Computed values

Calculations on a Zn atom (neighbours O at 1.96, 1.99, 2.03 and 2.05 Å; nearest metal In at 3.16 Å; 2.34 Å from the defect) at an O vacancy (charge +2; the missing O was bonded to 2 In and 2 Zn; nearest metals Zn at 2.3 Å, In at 2.5 Å, Zn at 3.1 Å, Ga at 3.3 Å and In at 3.3 Å) in low-density a-InGaZnO4 (ρ = 5.24 g/cm³) with HSE06 ΔSCF on r²SCAN geometries (remark: not checked against measurements; a learned potential made the glass; without the cell's charged background, about 0.2 eV higher per unit of positive charge) yield a Zn 2p XPS binding energy shift vs. the mean over Zn atoms in the defect-free film of 0.71 eV.